Compound & Space group & System & Method & Remark & Result \\
\hline
Cr3Ni12Zn & P4/mmm & - & GGA-PBEsol & - & density 9.00 g/cm³; energy above competing phases 23 meV/atom; states at Fermi level 1.11 per eV per atom \\
SrLaO & C2/m & - & r2SCAN+rVV10 & the magnetic order is undecided & largest atomic moment 0.09 μB; magnetisation 0.00 T; size of the spin polarisation at Fermi level 46 % \\
delafossite CuFeO2 & - & ion: Cu, by: vacancy, directions: 1 & a search for hops corrected in HSE06 (with a learned potential, which alone relaxed some or all structures) & - & migration barrier for Cu by vacancies along the easiest path, by HSE06 0.84 eV \\
FeGa8Sn7F40 & C2 & - & r²SCAN & - & shear modulus 19 GPa; Young's modulus 45 GPa \\
LaNdTe3 & Pnma & - & r2SCAN+rVV10 & - & shear modulus 26 GPa; Young's modulus 68 GPa \\
KSnAs & P63mc & - & r²SCAN & - & shear modulus 19 GPa; Young's modulus 46 GPa \\
Cd3Te2S & Cc & - & HSE06 & - & calculated least direct gap 1.54 eV; calculated band gap with spin-orbit coupling 1.34 eV \\
TaMn3Ni12 & Im-3m & - & r²SCAN & - & volume 11.4 Å³ per atom \\
Lu2IrAg(110) surface & Fm-3m & - & RPBE & - & adsorption energy of O by RPBE -1.902 eV \\
In24SbAs7O56 & C2 & - & r²SCAN & - & density 7.07 g/cm³; energy above competing phases 27 meV/atom; cohesive energy 4.39 eV/atom \\
Ga2GeO5 & Cmcm & - & DD-r2SCANH with spin-orbit coupling & - & calculated band gap 5.96 eV \\
Ni3Pt4Sn & I4/mmm & - & r²SCAN & - & magnetic moment 0.41 μB per atom \\
RhCuGa2 & Fm-3m & - & r²SCAN & - & volume 13.4 Å³ per atom \\
Pb3GeTe4 & Pm-3m & - & HSE06 & - & calculated band gap 0.59 eV \\
PtICl & R-3m & - & r2SCAN+rVV10 & - & magnetic moment 0.00 μB per atom \\
Sc5ZrC4 & C2/m & - & r²SCAN & the magnetic order is undecided & magnetic moment 0.10 μB per atom \\
wadsleyite (Mg2SiO4) & - & Bi atom occupying a Si lattice site (Bi(Si)) & the study of a defect (r2SCAN, against HSE06's band edges) & - & defect's formation energy in mid-gap, under the growth that favours it 2.33 eV \\
Ag24VSb7S32 & Cm & - & r2SCANh & - & density 4.89 g/cm³; energy above competing phases 2 meV/atom \\
InTe & I4/mmm & - & r2SCAN+rVV10 & - & magnetic moment 0.00 μB per atom \\
ordered AlSb0.25As0.75 & P-43m & - & HSE06 & - & calculated band gap 1.36 eV \\
YbRe3O12 & P63/m & - & r²SCAN & - & elongation of the equilibrium shape 2.39; flatness of the equilibrium shape 1; share of the equilibrium shape on its main form of face 64 %; mean surface energy of the equilibrium shape 0.14 J/m²; formation energy of a 5 nm particle -2.038 eV per atom \\
Y2NiGe & P21/m & - & r²SCAN & - & volume 21.7 Å³ per atom \\
LiZnGaSe3 & Cm & - & r2SCAN+rVV10 & - & binding energy of a hydrogen-like donor 41.4 meV; orbital radius of a hydrogen-like donor 20.3 Å; static permittivity that screens a point charge 8.6 \\
Hg2Ga(BC4N4)3(CN)4 & P3m1 & - & HSE06+D3 & - & magnetic moment 0.00 μB per atom \\